DFT results

| formula | symmetry | case | experiment | theory | remark | result |
|---|---|---|---|---|---|---|
| Li2CdZnF6 (lithium cadmium zinc fluoride) | R3, rhombohedral | - | - | vdW-DF2 | - | theoretical band gap E_g 3.96 eV |
| Pb2ZrTiO6 (lead zirconium titanium oxide) | Amm2, orthorhombic | - | - | DFT-PBE | doubtful: it includes the strain energy of another functional's geometry | heat of formation -2.39 eV/atom |
| MnFe6Co | I4/mmm | - | - | DFT (LDA) | doubtful: it includes the strain energy of another functional's geometry | E − E(P4/mmm order, 0% unlike pairs) 13.44 meV/atom |
| YNbO4 (yttrium niobium oxide) | I-4m2, tetragonal | +2% uniaxial strain along [110] | - | DFT-PBEsol | - | average transverse strain -0.845 % |
| Li6NbAsO8 | P2, monoclinic | +1% uniaxial strain along [010] | - | PET-MAD-S 1.6+D3(BJ) (machine-learned potential) | - | strain energy E_s 0.452 meV/atom; σ_uniaxial (tensile > 0) 1.587 GPa |
| Al2PAs | Cm, monoclinic | - | - | PET-OMat-S (machine-learned potential) | - | min. optical phonon freq. at Γ (imag. as negative) 80.98 cm-1 |
| CdVF5 (cadmium vanadium fluoride) | Cmcm, orthorhombic | - | - | PBE+U | - | maximum local spin moment 1.900 μ_B |
| PbSi4CGe4 | R3m, rhombohedral | - | - | MACE-MPA-0 (machine-learned potential) | - | stiffness matrix element C11 71.61 GPa; stiffness matrix element C12 17.54 GPa; stiffness matrix element C13 -81.29 GPa; stiffness matrix element C33 -546.6 GPa; stiffness matrix element C44 -7.57 GPa |
| NbSe2 | - | sheet | - | DFT-PBEsol | - | electronic density of states near the Fermi level (within about 0.2 eV) 0.868 states/eV per atom |
| WTiSSe3 | P3m1, trigonal | -4.5% biaxial strain in the (0001) plane, other dimensions held | - | DFT (LDA) | - | electronic density of states near the Fermi level (within about 0.2 eV) 0.321 states/eV per atom |
| 4H-SiC | - | +2.4% biaxial strain in the (0001) plane | unstrained SiC (cubic, F-43m): smallest direct gap = 6.0 eV (300 K) | GW (G0W0@PBE) | - | theoretical lowest direct band-gap energy E_dir 4.172 eV |
| Sc6YN7 | R-3m | - | - | WC | - | electronic density of states near the Fermi level (within about 0.4 eV) 0.042 states/eV per atom |
| Cu2CdSnO4 (copper cadmium tin oxide) | P-3m1, trigonal | at 2 GPa | - | PBE+D3(BJ) | - | average volume per atom 12.5 Å³/atom |
| Ru2GeSi | P21, monoclinic | -0.75% uniaxial strain along [010] | - | DFT-PBE | - | a 4.820 Å; b 4.781 Å; c-axis lattice parameter 4.839 Å; density 9.021 g/cm³; mean NN distance 2.426 Å; minimum first-shell coordination distance d_min of Ge 2.450 Å |
| CsLiCrO4 (cesium lithium chromium oxide) | F-43m, cubic | +1.5% biaxial strain in the (111) plane | - | HSEsol | - | theoretical band gap E_g 4.12 eV |
| Cs2CuScCl6 (cesium copper scandium chloride) | P-3m1, trigonal | - | - | PBE0 | - | theoretical band gap E_g 4.36 eV |